Compound; Case; Theory; Remark; Result
amorphous SiO₂ with an amorphous Hf₀.₅Zr₀.₅O₂ overlayer; "O atom (bonded to 2 Si at 1.63 to 1.64 Å with an angle of 129°; 6.0 Å into the amorphous SiO2 from the interface) in a stack"; HSE06 ΔSCF; "atoms' shifts narrowly missed their lab check; one small model of the interface; includes this model's interface dipole"; core-level O 1s binding-energy shift (relative to the mean line inside the amorphous Hf0.5Zr0.5O2) 1.80 eV
amorphous InGaZnO₄; "O atom (neighbours In at 2.11 Å (which has 5 O), In at 2.12 Å (5 O), In at 2.13 Å (5 O); 2.81 Å from the defect) at an O vacancy (charge 0; the missing O was bonded to 1 In, 1 Ga and 1 Zn; nearest metals Ga at 1.7 Å, Zn at 1.8 Å, In at 2.4 Å, Zn at 3.2 Å and In at 3.4 Å)"; r2SCAN ΔSCF; "not checked against measurements; a learned potential made the glass"; core-level O 1s binding-energy shift (relative to its element's mean in the defect-free film) -0.16 eV